DFT results

Within DFT (r2SCAN), Li2Cr3BiO8 in #166 is found to have a max. atomic spin moment m_s of 2.850 Bohr magnetons.
ordered Si0.5Ge0.125Sn0.375 in #3 was studied in DFT-PBE, where its near-Fermi-level density of states (DOS, window half-width ≈ 0.2 eV) equals 0.033 states/eV per atom.
BiSbSeTe2 in #12 (+1.6% biaxial strain in the (100) plane) was studied in r2SCAN+D3(BJ), where its mean atomic volume equals 32.4 Å³ per atom.
ordered Mg0.75Zn0.25O in #221 was studied in revPBE+U+D4 (remark: doubtful), where its hole effective mass m_h* harmonically averaged over directions equals 0.998 m0.